Simulation summary

Task: estimate the LDA on r2SCAN+rVV10 geometries result for a short-circuited MIM structure (insulator: wurtzite ZnO(0001), electrodes: RhAl(110)) (8 cation layers thick, CsCl-type RhAl strained to match the film, abrupt interfaces, single domain) (remark: the same calculation in r2SCAN+rVV10 missed its lab check; the electrode is strained by up to 6.0%; carriers spilled into the film in r2SCAN+rVV10, so barriers and fields reflect a pinned band edge, not the interface; includes any change in the interface's bonding).
Answer: electron barrier with polarization pointing away from the electrode minus that with it pointing toward the electrode -1.00 eV

Task: estimate the RPBE on r2SCAN+rVV10 geometries result for a shorted capacitor of tetragonal (P4mm) PbZr0.5Ti0.5O3 (001) between Pd(001) electrodes (16 cation planes thick, ending in (Zr,Ti)O2 below and PbO above, ordered alloy, fcc Pd strained to fit the film, single domain, at the top electrode) (remark: the same calculation in r2SCAN+rVV10 missed its lab check; sensitive to the k-mesh; sensitive to spin; an interface reacted; includes any change in the interface's bonding).
Answer: electron barrier with polarization pointing away from the electrode minus that with it pointing toward the electrode -0.24 eV

Q: What does TASK on r2SCAN+rVV10 geometries give for tetragonal (P4mm) BaTiO$_3$(001) sandwiched between short-circuited Pt(001) electrodes (abrupt interfaces, fcc Pt metal strained to match a single-domain, BaO-terminated film of 17 cation planes, biaxial film strain -3%) (remark: the same calculation in r2SCAN+rVV10 missed its lab check; includes any change in the interface's bonding)?
A: The electron barrier with polarization pointing away from the electrode minus that with it pointing toward the electrode is -0.29 eV.

Q: What does LDA on r2SCAN+rVV10 geometries give for a short-circuited MIM structure (insulator: wurtzite ZnO(0001), electrodes: NiAl(110)) (8 cation layers thick, CsCl-type NiAl strained to match the film, abrupt interfaces, single domain) (remark: the same calculation in r2SCAN+rVV10 missed its lab check; carriers spilled into the film in r2SCAN+rVV10, so barriers and fields reflect a pinned band edge, not the interface; includes any change in the interface's bonding)?
A: The electron barrier with polarization pointing away from the electrode minus that with it pointing toward the electrode is -0.89 eV.

Q: What does LDA on r2SCAN+rVV10 geometries give for a shorted capacitor of wurtzite Ga0.67Sc0.33N (0001) between Cu(111) electrodes (8 cation planes thick, ordered alloy with zigzag chains of the rarer cation, fcc Cu strained to fit the film, abrupt single-domain model) (remark: the same calculation in r2SCAN+rVV10 missed its lab check; includes any change in the interface's bonding)?
A: The electron barrier with polarization pointing away from the electrode minus that with it pointing toward the electrode is 0.01 eV.

Task: estimate the r2SCAN+rVV10 result for a short-circuited capacitor of tetragonal P4mm PbTiO$_3$(001) with Ni-terminated NiAl(001) electrodes (16 cation planes thick, ending in TiO2 below and PbO above, CsCl-type NiAl strained to fit the film, abrupt single-domain model, at the top electrode) (remark: this method missed its lab check; carriers spilled into the film in r2SCAN+rVV10, so barriers and fields reflect a pinned band edge, not the interface; includes any change in the interface's bonding).
Answer: electron barrier with polarization pointing away from the electrode minus that with it pointing toward the electrode 0.44 eV and effective electrode screening length (λ$_{eff}$) 0.027 Å

Q: What does PBEsol on r2SCAN+rVV10 geometries give for the TaC/o-Hf$_{0.5}$Zr$_{0.5}$O$_2$/TaC stack in short circuit ((001)-oriented Pca2_1 film, Ta-terminated (111) electrodes) (abrupt monodomain MFM stack, ordered alloy of 8 cation layers, rs-TaC strained to the ferroelectric's lattice, P with respect to cubic fluorite) (remark: the same calculation in r2SCAN+rVV10 missed its lab check; includes any change in the interface's bonding)?
A: The electron barrier with polarization pointing away from the electrode minus that with it pointing toward the electrode is -0.71 eV.

Task: estimate the spin-polarized r2SCAN+rVV10 on geometries relaxed without spin result for an MFM capacitor at V = 0 (film: Pca21 Hf$_{0.5}$Zr$_{0.5}$O$_2$ (111), both electrodes: Ru (0001)) (6 cation planes thick, ordered alloy, hcp Ru strained to fit the film, abrupt single-domain model, polarization counted from cubic fluorite, with Mo in place of all the outermost cations and 1 O added for each outermost cation at its top interface, at the bottom electrode) (remark: the same calculation in r2SCAN+rVV10 missed its lab check; rough, as the potential in the film isn't linear; includes any change in the interface's bonding).
Answer: electron barrier with polarization pointing away from the electrode minus that with it pointing toward the electrode -0.12 eV

Q: What does r2SCAN+rVV10 give for an MFM capacitor at V = 0 (film: Pca21 ZrO$_2$ (001), both electrodes: W (110)) (8-cation-plane slab, tungsten in the bcc structure strained in plane to fit the ferroelectric, abrupt interfaces, no domain walls, polarization taken relative to the cubic CaF2-type phase) (remark: this method missed its lab check; includes any change in the interface's bonding)?
A: The electron barrier with polarization pointing away from the electrode minus that with it pointing toward the electrode is -0.34 eV and the effective electrode screening length (λ$_{eff}$) is -0.026 Å.

Task: estimate the LDA on r2SCAN+rVV10 geometries result for an MFM capacitor at V = 0 (film: Pca21 ZrO$_2$ (001), both electrodes: Mo (110)) (8 cation planes thick, bcc Mo strained to fit the film, abrupt single-domain model, polarization counted from cubic fluorite, with 1/2 O added for each outermost cation at its top interface, at the bottom electrode) (remark: the same calculation in r2SCAN+rVV10 missed its lab check; includes any change in the interface's bonding).
Answer: electron barrier with polarization pointing away from the electrode minus that with it pointing toward the electrode -0.06 eV

Q: What does PBEsol on r2SCAN+rVV10 geometries give for a shorted capacitor of tetragonal (P4mm) PbTiO3 (001) on SrO-ended SrRuO3(001) and under Pd(001) (17 cation planes thick, ending in TiO2, cubic perovskite SrRuO3 and fcc Pd strained to fit the film, abrupt single-domain model, at the bottom electrode) (remark: the same calculation in r2SCAN+rVV10 missed its lab check; sensitive to spin; a band edge is near the Fermi level in r2SCAN+rVV10, so carriers may spill into the film; carriers spilled into the film in r2SCAN+rVV10, so barriers and fields reflect a pinned band edge, not the interface; includes any change in the interface's bonding)?
A: The electron barrier with polarization pointing away from the electrode minus that with it pointing toward the electrode is 1.46 eV.

Q: What does r2SCAN+rVV10 give for tetragonal (P4mm) BaTiO$_3$(001) sandwiched between short-circuited V(001) electrodes (TiO$_2$-terminated film of 17 cation planes, bcc V electrodes coherently strained to the film, sharp interfaces, monodomain) (remark: this method missed its lab check; the electrode is strained by up to 5.9%; carriers spilled into the film in r2SCAN+rVV10, so barriers and fields reflect a pinned band edge, not the interface; electrons in the film probably pin an interface's barrier; includes any change in the interface's bonding)?
A: The electron barrier with polarization pointing away from the electrode minus that with it pointing toward the electrode is 0.22 eV.

Q: What does PBEsol with a finer k-mesh on r2SCAN+rVV10 geometries give for a polar o-phase (Pca21) Hf$_{0.5}$Zr$_{0.5}$O$_2$ (111) layer between two grounded Ir (111) contacts (6 cation planes thick, ordered alloy, fcc Ir strained to fit the film, abrupt single-domain model, polarization counted from cubic fluorite, with 1 O added for each outermost cation at its top interface, at the top electrode) (remark: the same calculation in r2SCAN+rVV10 missed its lab check; includes any change in the interface's bonding)?
A: The electron barrier with polarization pointing away from the electrode minus that with it pointing toward the electrode is 0.08 eV.

Task: estimate the spin-polarized r2SCAN+rVV10 on geometries relaxed without spin result for a shorted capacitor of polar (Pca21) Hf0.5Zr0.5O2 (001) between VN(110) electrodes (8 cation planes thick, ordered alloy, rock-salt VN strained to fit the film, single domain, polarization counted from cubic fluorite) (remark: the same calculation in r2SCAN+rVV10 missed its lab check; the electrode is strained by up to 6.4%; an electrode reconstructed; an interface reacted; includes any change in the interface's bonding).
Answer: electron barrier with polarization pointing away from the electrode minus that with it pointing toward the electrode 0.16 eV

Task: estimate the PBEsol on r2SCAN+rVV10 geometries result for a shorted capacitor of polar (Pca21) ZrO2 (001) between Ti-ended TiN(111) electrodes (8 cation planes thick, rock-salt TiN strained to fit the film, abrupt single-domain model, polarization counted from cubic fluorite, with 1/2 O added for each outermost cation at its top interface, at the top electrode) (remark: the same calculation in r2SCAN+rVV10 missed its lab check; a band edge is near the Fermi level in r2SCAN+rVV10, so carriers may spill into the film; electrons in the film probably pin an interface's barrier; includes any change in the interface's bonding).
Answer: electron barrier with polarization pointing away from the electrode minus that with it pointing toward the electrode 0.17 eV

Q: What does r2SCAN+rVV10 give for a shorted ZrO$_2$ FeCAP (Pca21 phase, (001) orientation) with RuAl(110) on both sides (t$_{FE}$ = 8 cation layers, RuAl (CsCl type) strained to the FE, abrupt interfaces, single domain, P referenced to Fm-3m fluorite) (remark: this method missed its lab check; includes any change in the interface's bonding)?
A: The electron barrier with polarization pointing away from the electrode minus that with it pointing toward the electrode is -0.40 eV and the effective electrode screening length (λ$_{eff}$) is -0.030 Å.